Simulation summary

We ran r2SCAN+U+rVV10 on CoAg2F5 in Pbam, no. 55 and found that its Ag 4d orbital occupancy per atom is 9.7, its barycentre of the filled part of the Ag 4d band referenced to the Fermi energy is -1.52 eV, its Co 3d orbital occupancy per atom is 7.0, its barycentre of the filled part of the Co 3d band referenced to the Fermi energy is -3.18 eV, its F 2p orbital occupancy per atom is 5.7 and its barycentre of the filled part of the F 2p band referenced to the Fermi energy is -4.01 eV.
When C11H17ClO2 in P-1, no. 2 is calculated with r2SCAN+rVV10, the mean Bader charge on carbon atoms is 0.11 e, the mean Bader charge on hydrogen atoms is 0.08 e, the mean Bader charge on oxygen atoms is -1.16 e and the mean Bader charge on chlorine atoms is -0.29 e.
We ran r²SCAN on Sn4Rh2Ni in R-3m, no. 166 and found that its density of states at the Fermi level with spin-orbit coupling is 0.42 per eV per atom.
We ran r2SCAN+rVV10 on PuHBrCl in R3m and found that its energy separation to the next valence band of the same spin is 0.00 eV.
We ran r²SCAN on Zr2YN3 in P-3m1, no. 164 and found that its ε2 at 0.5 eV excluding the intraband (Drude) term is 17, its ε2 at 0.75 eV excluding the intraband (Drude) term is 40, its ε2 at 1 eV excluding the intraband (Drude) term is 14, its ε2 at 1.25 eV excluding the intraband (Drude) term is 5.9, its ε2 at 1.5 eV excluding the intraband (Drude) term is 3.2 and its ε2 at 2 eV excluding the intraband (Drude) term is 1.3.
When RbTlCdO2 in C2/m is calculated with HSE, the calculated smallest valence-to-conduction band separation at the same k-point is 2.33 eV, the calculated E_gap with SO coupling is 2.07 eV and the calculated direct gap Eg,dir with spin-orbit coupling included is 2.31 eV.
When GaYTl2Cl6 in R-3, no. 148 is calculated with r2SCAN+rVV10, the magnitude of the Ga quadrupole coupling constant is 6.43 MHz, the highest Ga NQR frequency is 3.22 MHz, the electric field gradient (EFG) Vzz at chlorine nuclei is 3.13 ×10²¹ V/m², the EFG asymmetry parameter η at the Cl site is 0.14, the magnitude of the Cl quadrupole coupling constant is 6.19 MHz and the highest Cl NQR frequency is 3.10 MHz.
When MoIn2NaF8 in C2/m, no. 12 is calculated with r2SCAN+U, the electric field gradient (EFG) Vzz at sodium nuclei is 0.91 ×10²¹ V/m², the EFG asymmetry parameter η at the Na site is 0.54, the magnitude of the Na quadrupole coupling constant is 2.30 MHz, the highest Na NQR frequency is 1.21 MHz, the electric field gradient (EFG) Vzz at indium nuclei is -20.2 ×10²¹ V/m² and the EFG asymmetry parameter η at the In site is 0.16.